low-density amorphous InGaZnO₄ (5.24 g/cm³), O atom (bonded to 2 In and 1 Ga at 1.87 to 2.13 Å), sample 7, generated by quenching, no defect introduced
functional: LAK on r2SCAN geometries
remark: such values missed their lab check; a learned potential made the glass
¹⁷O quadrupole coupling constant (C_Q): 3.08 MHz